First-principles data

When ordered In₀.₅Ga₀.₅AlO₃ (space group R32) (R32 configuration, 0% heteroatomic pairs) is calculated with SevenNet-0 (machine-learned potential), the formation energy is -2.33 eV per atom.
When Mg3Zn2Cd3S8 (space group Pm) is calculated with r2SCAN, the V/N is 22.8 Å^3/atom.
When the cobalt phosphide Co₂P (space group Fm3̄m) is calculated with PBE, the elastic tensor component C44 is 90.94 GPa, the Poisson's ratio (Hill) is 0.286, the longitudinal wave speed cL in a polycrystal is 7.226 km s⁻¹, the polycrystalline transverse sound velocity is 3.957 km s⁻¹ and the Debye temperature ΘD from the average sound velocity is 581.6 K.
We ran r2SCAN on a 2D sheet of TiSSe (remark: doubtful) and found that its vacuum work function is 5.47 eV.